First-principles data

- the reaction acac* + N2H4* → Hacac* + NH2NH* on Ru(0001), Hacac: acetylacetone (enol), acac: acetylacetonate: RPBE//rev-vdW-DF2 (remark: close to its periodic image, so may depend on the cell's size; a lower minimum lies just before the saddle) Ea relative to separately adsorbed reactants 0.25 eV
- reaction Mo(acac)* + O* → Mo(CH3C(O)CHC(CH2)O)* + OH* on Mo(321), acac: acetylacetonate: rev-vdW-DF2 (remark: this method missed its lab check; the barrier may be too low, as DFT didn't follow the whole path) Ea relative to separately adsorbed reactants 1.19 eV
- reaction Al(CH3)3* + CuCl* → Al(CH3)3Cl* + Cu* on Cu(111): RPBE//rev-vdW-DF2 (remark: the path may rise further; a lower minimum lies just before the saddle; only an estimate, as no saddle converged; the top lies below the separated reactants or products) Ea relative to separately adsorbed reactants -0.11 eV
- CH2CHCH* + O* → CH2CHC* + OH* on Rh(111): rev-vdW-DF2 (remark: this method missed its lab check) Ea relative to separately adsorbed reactants 1.26 eV